Calculated properties

r2SCAN run on tetragonal Rb4SSe (P4/mmm, #123), -0.5% (001) biaxial strain finished: lowest optical phonon at the zone centre (negative if imaginary) = 50.03 cm⁻¹, mean electronic relative permittivity = 3.048, long-wavelength refractive index (mean over directions) = 1.746, birefringence (extraordinary less ordinary index) = 0.001